Y7Pt3 (P63mc): calculated and measured properties

Band gap: calculated: r2SCAN 0.00 eV; PBEsol 0.00 eV; PBE 0.00 eV | measured: 0 eV (D10_2, a metal, no gap)